First-principles data

With ωB97X-D3(BJ), we obtain for the transition state of the gas-phase reaction Hf(CH3O)(MeCp)2(CH3) + Si(NH2)4 → Hf(NHSi(NH2)3)(CH3O)(MeCp)2 + CH4 (singlet path; second reactant: a molecular model of an amino group; surface modeled: silicon nitride) a Hf-C distance (breaking bond) of 2.69 Å, a Hf-C Mayer bond order (breaking bond) of 0.59, a H-N distance (breaking bond) of 1.25 Å, a H-N Mayer bond order (breaking bond) of 0.36, a Hf-N distance (forming bond) of 2.28 Å and a Hf-N Mayer bond order (forming bond) of 0.63.
With ωB97X-D3(BJ), we obtain for gaseous HfMeCl (name: chloro(methyl)hafnium) a Hf-C distance of 2.160 Å, a Hf-Cl distance of 2.331 Å and a C-Hf-Cl angle of 133 degrees.
Calculations on gaseous Hf(nPr)(NMe2)3 with PBE0-D3(BJ) yield a Hf-C distance (centre to ligand) of 2.248 Å, a Hf-N distance (centre to ligand) of 2.023 Å, an intrinsic atomic orbital charge on the central Hf of 1.35 e and a Bader charge on the central Hf of 2.38 e.
Calculations on gaseous HfMeCl3 with PBE0-D3(BJ) yield a Hf-C distance (centre to ligand) of 2.162 Å, a Hf-Cl distance (centre to ligand) of 2.313 Å, an intrinsic atomic orbital charge on the central Hf of 1.31 e and a Bader charge on the central Hf of 2.38 e.
With PBE0-D3(BJ), we obtain for gaseous Hf(iBu)4 a Hf-C distance (centre to ligand) of 2.206 Å, an intrinsic atomic orbital charge on the central Hf of 1.47 e and a Bader charge on the central Hf of 2.27 e.
With ωB97X-D3(BJ), we obtain for the transition state of the gas-phase reaction Hf(CH3O)(MeCp)2(CH3) + Si(NH2)4 → Hf(NHSi(NH2)3)(CH3O)(MeCp)(CH3) + MeCpH (singlet path; second reactant: a molecular model of an amino group; surface modeled: silicon nitride; MeCpH: 1-methylcyclopentadiene) (remark: another of the model's groups binds in the highest saddle, which may lie too low) a Hf-C distance (breaking bond) of 3.31 Å, a Hf-C Mayer bond order (breaking bond) of 0.34, a H-N distance (breaking bond) of 1.35 Å, a H-N Mayer bond order (breaking bond) of 0.35, a Hf-N distance (forming bond) of 2.25 Å and a Hf-N Mayer bond order (forming bond) of 0.62.